Calculated properties

[hybrid DFT (HSE06)] BaCaTe₄ [P4/nbm, no. 125], (100)-oriented surface, d_slab = 10.3 Å: computed min. direct gap = 1.857 eV
[TM] Ba₆SbAsCl₂Br₄ [I4/mmm, no. 139]: direction-averaged hole mass m_h (harmonic mean) = 0.335 m_0, ΔE_mix vs. P4/mmm Ba₃AsClBr₂ and P4/mmm Ba₃SbClBr₂ = -2.741 meV atom⁻¹
[DFT (r2SCAN)] Zr5Ti3N4 [Pmm2], neutral O interstitial, 36-atom cell: displacement d_max of the most displaced host atom = 0.159 Å
[r2SCAN+SOC] SrAu₂In [P6₃/mmc, no. 194], (101̄0)-oriented surface, d_slab = 12.4 Å (remark: doubtful: it includes the strain energy of another functional's geometry): E_surf = 0.91 J m-2